DFT results

r2SCAN meta-GGA predicts that interstitial Li in amorphous ZnSnO3 (charge +1, mean over cells) (remark: not checked against measurements; a learned potential made the glass) has a diffusion barrier for 10 Å of travel starting at the global-minimum site of 1.55 eV.
ωB97M-V//r2SCAN+rVV10 gives HF/TiO2-terminated tetragonal SrTiO3(001) (clean) (coverage 0.83 per nm², intact) (remark: not checked against measurements; the real surface's reconstruction is left out; at best metastable, as a reacted form is lower in r2SCAN+rVV10) an E_ads (negative for stable adsorption) of -0.51 eV.